crystal	symmetry	case	method	remark	result
cubic perovskite ScRh3B	-	relaxed using the r2SCAN functional	LAK + Boltzmann transport with a constant mean free path	the same calculation in r2SCAN missed its lab check	apparent carrier density from the size of the mean Hall coefficient at 295 K 5.38 ×10²² cm⁻³; Hall mobility at 295 K per nm of mean free path 0.922 cm²/(V s)
monoclinic ZrO2	P21/c	Ge on Zr's site next to interstitial O, in its lowest form at each charge	DD-r2SCAN	not checked against measurements	lowest principal value of the elastic dipole (positive if it expands the crystal) (charge 0) -0.2 eV; middle principal value of the elastic dipole (positive if it expands the crystal) (charge 0) 13.5 eV; highest principal value of the elastic dipole (positive if it expands the crystal) (charge 0) 15.4 eV
amorphous InGaZnO4 with 6.9 OH groups/nm²	-	Hf atom (in C6H18HfN3; bonded to 3 N, and to 2 O of the surface) of the adsorbed product of the step O-H* + Hf(NMe2)4 → O-Hf(NMe2)3* + HNMe2, coverage 0.86 × 10¹⁴ cm⁻²	r2SCAN on r2SCAN+rVV10 geometries	one small patch, and a learned potential made the glass; the surface is metastable, as it has a lower form; the product may have lower forms	Bader charge of Hf (ground state) 2.44 e; Bader charge of Hf (with the core hole, counting its charge) 2.49 e; adsorbate's gain of Bader electrons with the core hole (which overstates the charge transfer) 0.35
non-crystalline In–Ga–Zn oxide with [In]:[Ga]:[Zn] = 1:1:2	-	O atom (bonded to 1 In, 1 Ga and 1 Zn; to 1 In, 1 Ga and 2 Zn without the defect; 1.81 Å from the defect) at an O vacancy holding two H (charge +2; as one H on metal and a hydroxyl; the missing O was bonded to 1 In, 1 Ga and 2 Zn; nearest metals In at 2.0 Å, Zn at 2.2 Å, Zn at 2.4 Å, Ga at 2.6 Å and Zn at 3.5 Å)	HSE06 on r2SCAN geometries	such values missed their lab check; a learned potential made the glass; includes a lasting rearrangement of the glass	quadrupole coupling C_Q of ¹⁷O 3.34 MHz
extra Ru atom in OSG (SiCOH) with a methyl group on every Si	-	charge state 0, averaged over cells	DD-PBE0 on r2SCAN geometries	not checked against measurements; the glass is a bond-switching model; an electronic state is unsure; a saddle is unconfirmed; a lower path may be missing	barrier to migrate 10 Å from its lowest site 3.30 eV
HfO2	Pca21	C on O's site next to Mg on Hf's site, in its lowest form at each charge	HSE06 hybrid DFT	the supercell may bias an open shell's anisotropy; not checked against measurements	transition level above the valence band top at a hydrostatic volume change of -1.5% (+2/+1) 3.515 eV; transition level above the valence band top at a hydrostatic volume change of +1.5% (+2/+1) 3.627 eV; transition level above the valence band top at -2% biaxial strain in the (001) plane (+2/+1) 3.473 eV; transition level above the valence band top at +2% biaxial strain in the (001) plane (+2/+1) 3.635 eV; transition level above the valence band top at -1% strain under uniaxial stress along [100] (+2/+1) 3.511 eV; transition level above the valence band top at +1% strain under uniaxial stress along [100] (+2/+1) 3.626 eV
amorphous SiO2 with 4.1 OH/nm²	-	reaction O-H* + Ru(chd)(CO)3 → O-Ru(CO)3(chd·H)* (Ru(chd)(CO)3 = tricarbonyl(1,3-cyclohexadiene)ruthenium) at a full inhibitor layer of bis(dimethylamino)dimethylsilane (bound by SiMe2(NMe2)2 + H* → SiC4H12N* + C2H7N; 2.1 per nm²), 10 Pa gas pressure, 1.45 nm² cell	transition-state theory on rev-vdW-DF2//r2SCAN+rVV10	not checked against measurements; from a constrained structure, not a true saddle; one patch of a glass that a learned potential made; the final products' energy is unknown; the slab has a lower form; with estimated vibrations	log10 of the net rate per site in s⁻¹, ignoring competing reactions (150 °C) -49.3; log10 of the net rate per site in s⁻¹, ignoring competing reactions (250 °C) -40.2; log10 of the net rate per site in s⁻¹, ignoring competing reactions (350 °C) -34.0
Si	Fd-3m	periodically ordered alloy containing 1 Zn_Si per 16 Si lattice sites, neutral Si15Zn supercell, space group F-43m, uniaxial tension along [111], all other stress components relaxed	r2SCAN meta-GGA	-	strain energy (at 15% tensile strain) 170.4 meV/atom; strain energy (at 17.5% tensile strain) 227.2 meV/atom; strain energy (at 20% tensile strain) 285.8 meV/atom; strain energy (at 22.5% tensile strain) 343.5 meV/atom
Ru(acac)3 adsorbed on hydroxylated α-Al2O3(0001), with 15.3 bridging OH per nm²	-	coverage 0.73 per nm², intact	ωB97M-V//r2SCAN+rVV10	not checked against measurements	adsorption energy (negative if bound) -1.17 eV
hexacoordinate site on the (100) face of ScF3	-	reaction Sc(CH3)* + F* + CH4(g) → Sc(CH3)2* + HF(g) at a top Sc atom (originally bonded to 6 F), surface unit cell of 1.62 nm²	ωB97M-V//r2SCAN+rVV10	not checked against measurements	reaction energy of the ligand's uptake 2.88 eV
the reaction CH3C* → CH3* + C* on Ir(111)	-	-	rev-vdW-DF2	-	C-C distance in the transition state (breaking bond) 2.02 Å; magnitude of the transition state's imaginary frequency (rigid slab) 426 cm-1; net Bader charge on the adsorbate in the transition state -0.36 e; zero-point correction to the forward barrier -0.08 eV
formation of C2H6* and Zn* from Zn(C2H5)* and H* on Ni(111)	-	-	rev-vdW-DF2	this method puts whole depositions too far uphill	reaction energy (each species adsorbed separately) -0.02 eV
Cu (111), bare	-	(cyclopentadienyl)tris(dimethylamido)hafnium adsorbed on a full inhibitor layer of pivalic acid (bound by tBuCOOH → C5H9O2* + ½ H2; 3.4 per nm²), less one molecule per cell,, 1.48 nm² surface unit cell	transition-state theory on rev-vdW-DF2//r2SCAN+rVV10	not checked against measurements; the inhibitors move aside, over an unknown barrier; with estimated vibrations	Arrhenius activation energy of molecular desorption (250 °C) 0.81 eV; log10 of the rate constant of molecular desorption in s⁻¹ (150 °C) 9.4; log10 of the rate constant of molecular desorption in s⁻¹ (250 °C) 11.3; log10 of the rate constant of molecular desorption in s⁻¹ (350 °C) 12.5
alpha-ThSi2-type CaSi2	-	relaxed using the r2SCAN functional	LAK + Boltzmann transport with a constant mean free path	the same calculation in r2SCAN missed its lab check	apparent carrier density from the size of the mean Hall coefficient at 295 K 4.22 ×10²² cm⁻³; Hall mobility at 295 K per nm of mean free path 0.675 cm²/(V s)
bare RuAl(110)	-	C atom (bonded to 3 H and C) of intact adsorbed EtSH, coverage 1.00 per nm²	r2SCAN+rVV10	at best metastable, as a reacted form is lower	bond length C-H 1.09 Å; bond length C-C 1.51 Å; height above the adsorbate-free surface's top heavy atom 4.0 Å
reaction EtCpH* → (EtCp)* + H* on Ru/Si-terminated CsCl-type RuSi(110)	-	EtCpH: 1-ethylcyclopentadiene	harmonic transition-state theory on RPBE//rev-vdW-DF2	-	log10 of the backward rate constant in s⁻¹ (300 °C, per site at unit coverages) 8.6; log10 of the reaction probability per collision from the gas (300 °C) -13.9
amorphous In-Ga-Zn oxide (In:Ga:Zn = 3:1:1)	-	In atom (bonded to 5 O; to 6 O without the defect; 3.02 Å from the defect) at an O vacancy (charge +2; the missing O was bonded to 2 In and 2 Zn; nearest metals In at 2.0 Å, Zn at 2.3 Å, Zn at 2.3 Å, In at 3.0 Å and Zn at 3.4 Å)	HSE06 on r2SCAN geometries	such values missed their lab check, which had only other elements; a learned potential made the glass; includes a lasting rearrangement of the glass	quadrupole coupling C_Q of ¹¹⁵In -114 MHz
the reaction Ti(NH3)I* → TiI* + NH3* on N/Ti-terminated TiN(100)	-	-	optB88-vdW//rev-vdW-DF2	the same calculation in rev-vdW-DF2 missed its lab check	activation barrier from the adsorbed reactant 0.53 eV
the reaction CHNH* → CNH* + H* on Si-terminated TaSi2(10-12)	-	-	RPBE//rev-vdW-DF2	not checked against measurements	reaction energy (each species adsorbed separately) 0.11 eV
diamond-cubic Ge	Fd-3m	Zn on Ge's site, charge -2, no free-carrier scattering, 1e20 defects/cm³	r2SCAN + T-matrix and Boltzmann transport	this method missed its lab check on dopants that give free carriers	mean phonon-defect scattering rate (0.5 THz) 0.023 ns⁻¹; mean phonon-defect scattering rate (1 THz) 0.41 ns⁻¹; mean phonon-defect scattering rate (1.5 THz) 3.0 ns⁻¹; mean phonon-defect scattering rate (2 THz) 34 ns⁻¹; mean phonon-defect scattering rate (3 THz) 31 ns⁻¹; mean phonon-defect scattering rate (4 THz) 6.0 ns⁻¹
attack of H2SO4 on Sn(CH3)(OH)2-OSn(OH)2CH3 (a cluster representing a tin-oxo resist) that breaks the Sn–O bond in water	-	microsolvated by 3 additional H2O, c(preassociated etchant) = 1 mol/L, entering ligand first adds to the metal center	ωB97M-V/SMD//B3LYP-D4	this method missed its lab check; includes the metal's uptake of water; the metal may hold too few waters; forms with a further bridge, which can be much lower, were left out	Gibbs energy of the reactant complex relative to the separated reactants (25 °C) -55.7 kJ/mol; Gibbs energy of the first transition state relative to the separated reactants (Sn-O forms, 25 °C) -46.6 kJ/mol; Gibbs energy of the intermediate relative to the separated reactants (with the bond whole and a new group other than water on the metal, 25 °C) -86.3 kJ/mol; Gibbs energy of the second transition state relative to the separated reactants (Sn-O breaks, 25 °C) -55.6 kJ/mol; Gibbs energy of the product complex relative to the separated reactants (25 °C) -57.6 kJ/mol
electron ionization of gaseous AgCl(PH3) with neutral loss of AgCl to leave PH3⁺ and 2 free electrons	-	-	CCSD(T)//ωB97X-D3(BJ)	not checked against measurements	thermochemical threshold energy at 0 K 11.18 eV
gas-phase EI fragmentation Hf(O)H2 + e⁻ → [HfH2]⁺ + O + 2e⁻	-	-	PBE0-D3(BJ)//ωB97X-D3(BJ)	not checked against measurements	thermochemical threshold energy at 0 K 14.80 eV
gas-phase ion-pair dissociation e⁻ + SnCl2(OH2) → SnCl(OH2)⁺ + Cl⁻ + e⁻	-	-	ωB97M-V//ωB97X-D3(BJ)	not checked against measurements	thermochemical threshold energy at 0 K 6.87 eV
hexafluorobutadiene adsorbed on bare anatase TiO2(101)	-	intact molecule, surface coverage 0.86 nm^-2	r2SCAN+rVV10	at best metastable, as a reacted form is lower in r2SCAN+rVV10	deformation energy of the surface 0.05 eV; deformation energy of the adsorbate 0.13 eV; interaction energy of the deformed adsorbate and surface -1.04 eV; nonlocal dispersion term of the adsorption energy -0.40 eV
N + K system (two neutral atoms in free space)	-	energies in the center-of-mass system, collision at zero impact parameter, lowest state found	scalar-relativistic PBE0	not checked against measurements	distance of closest approach (at 1000 eV) 0.3339 Å; distance of closest approach (at 3000 eV) 0.2021 Å
the Σ35 (513)[11-2] symmetric tilt grain boundary in rock-salt TaC	-	-	DFT (PBEsol)	not checked against measurements	work of separation 4.31 J/m²
tetragonal polymorph of HfO2 (P42/nmc) with 3.12% of its cation sites taken by La and 3.12% by Ta	-	fully relaxed Hf30LaTaO64 supercell, one special quasi-random structure	r2SCAN+rVV10	the tetragonal cell is distorted, and is tetragonal only on average	density 10.385 g/cm³; effective polar phonon frequency 198 cm-1
O + Pb system (two neutral atoms in free space)	-	lowest state found, φ defined by V(r) = (Z_1Z_2e²/4πε_0r)φ(r)	scalar-relativistic r2SCAN	not checked against measurements	screening function (0.5 Å apart) 0.0551; screening function (0.6 Å apart) 0.0370; screening function (0.7 Å apart) 0.0251; screening function (0.8 Å apart) 0.0173
gas-phase ion-pair dissociation e⁻ + ZrCl2Br2 → ZrClBr2⁺ + Cl⁻ + e⁻	-	-	r2SCAN-D4//ωB97X-D3(BJ)	not checked against measurements	thermochemical threshold energy at 0 K 9.01 eV
single Li atom on freestanding monolayer 1H-WSe2 with one W and its six coordinating Se atoms removed	-	at its final position after adsorption	r2SCAN+rVV10	this method missed its lab check	distance from the sheet's mid-plane 1.11 Å
CaTiO3 (perovskite)	-	(001) film clamped to the lattice of SrRuO3, space group Pmn21, pseudocubic axes a ≤ b	PBEsol on r2SCAN+rVV10 geometries	not checked against measurements	mean Born effective charge of O along a -2.80 e; mean Born effective charge of O along b -2.80 e; mean Born effective charge of O along c -3.06 e